Simulation summary

Sn2CdTe3 (I4/mmm), neutral tin vacancy (V_Sn), 30-atom host supercell, chemical potentials taken from the elemental phases | PET-OMat-S (machine-learned potential) | energy of formation 0.59 eV
MgPd2Ga (Fm-3m), neutral Ga vacancy, 32-atom cell, from the pure elements | DFT (r2SCAN) | energy of formation 2.06 eV
ordered In0.5Ga0.5F3 (P-31c), neutral gallium antisite on the indium site (Ga_In), 48-atom host supercell, chemical potentials taken from the elemental phases | DFT (LDA) (remark: doubtful: it includes the strain energy of another functional's geometry) | energy of formation -0.14 eV
RuMgSi4 (Fmmm), neutral silicon antisite on the ruthenium site (Si_Ru), 24-atom host supercell, chemical potentials taken from the elemental phases | r2SCAN+rVV10 | energy of formation 5.74 eV
In2AgSr (Cmcm), neutral silver antisite on the indium site (Ag_In), 32-atom host supercell, chemical potentials taken from the elemental phases | DFT (r2SCAN) | energy of formation 0.55 eV
ZnLi2GeO4 (Pmn2_1), neutral germanium antisite on the zinc site (Ge_Zn), 32-atom host supercell, chemical potentials taken from the elemental phases | r2SCAN+D3(BJ) | energy of formation 2.61 eV
SnGe11 (C222), neutral germanium vacancy (V_Ge) (site 2 of 5), 24-atom host supercell, Sn-rich regime | DFT (r2SCAN) | energy of formation 2.69 eV
Ba3ScFe2O9 (P-3m1), neutral O vacancy (next to 1 Fe), 30-atom cell, from the pure elements | hybrid DFT (HSE06) (remark: doubtful: it includes the strain energy of another functional's geometry) | energy of formation -0.77 eV
TaSe2, neutral Se-on-Ta antisite in a sheet, 36-atom cell, Se-rich | r2SCAN+D3(BJ) (remark: doubtful: it includes the strain energy of another functional's geometry) | energy of formation 0.64 eV
MgSe2 (R-3m), neutral Mg-on-Se antisite, 24-atom cell, Se-rich | hybrid DFT (HSE06) (remark: doubtful: it includes the strain energy of another functional's geometry) | energy of formation 4.44 eV
Ba2CN2I2 (C2/m), neutral I-on-C antisite, 28-atom cell, from the pure elements | DFT (LDA) (remark: doubtful: it includes the strain energy of another functional's geometry) | energy of formation 4.19 eV
Al3Ti2Hf2 (Cmmm), neutral hafnium vacancy (V_Hf), 28-atom host supercell, chemical potentials taken from the elemental phases | PET-OMat-S (machine-learned potential) | energy of formation 3.36 eV
Pd5RuNb2 (Pbam), neutral palladium vacancy (V_Pd) (site 2 of 3), 32-atom host supercell, chemical potentials taken from the elemental phases | rSCAN (remark: doubtful: it includes the strain energy of another functional's geometry) | energy of formation 2.09 eV
GaIn5P3As3 (Pm), neutral gallium antisite on the indium site (Ga_In) (site 5 of 5), 24-atom host supercell, chemical potentials taken from the elemental phases | PET-MAD-S 1.6 (machine-learned potential) | energy of formation 0.03 eV
Al3Pt2Ir (I4/mmm), neutral aluminum vacancy (V_Al) (next to 4 Al, 4 Ir and 4 Pt), 24-atom host supercell, chemical potentials taken from the elemental phases | r2SCAN+D3(BJ)+SOC (remark: doubtful: it includes the strain energy of another functional's geometry) | energy of formation 2.21 eV
Ni2PtRhGe2 (P4mm), neutral rhodium antisite on the nickel site (Rh_Ni), 24-atom host supercell, chemical potentials taken from the elemental phases | PET-OMat-S (machine-learned potential) | energy of formation 0.33 eV
ZnHf5 (P4/mmm), neutral zinc vacancy (V_Zn), 24-atom host supercell, Zn-rich regime | DFT (PBEsol) | energy of formation 1.62 eV
double perovskite FeNaCs2Cl6, neutral native cesium interstitial (Cs_i), 30-atom host supercell, chemical potentials taken from the elemental phases | DFT (r2SCAN) | energy of formation -0.36 eV
Mo7V2 (P-3m1), neutral nitrogen interstitial defect (N_i), 36-atom host supercell, Mo-rich regime | r2SCAN+rVV10+SOC (remark: doubtful: it includes the strain energy of another functional's geometry) | energy of formation -0.60 eV
TiMnPd14 (P4/mmm), neutral C interstitial, 32-atom cell, from the pure elements | MACE-MPA-0 (machine-learned potential) | energy of formation 0.43 eV
Mg2Ir2Si (P4/mbm), neutral Mg vacancy, 40-atom cell, from the pure elements | hybrid DFT (HSE06) (remark: doubtful: it includes the strain energy of another functional's geometry) | energy of formation 1.81 eV
Rb2LaBiS4 (P2/m), neutral Bi-on-La antisite, 32-atom cell, from the pure elements | r2SCAN+D4 | energy of formation 5.09 eV
GeSi2 (Pm), neutral Si vacancy (site 1 of 8), 24-atom cell, Si-rich | DFT (PBEsol) (remark: doubtful) | energy of formation 3.05 eV
ZnPt6Sb (Fm-3m), neutral platinum vacancy (V_Pt), 32-atom host supercell, chemical potentials taken from the elemental phases | DFT (r2SCAN) | energy of formation 0.56 eV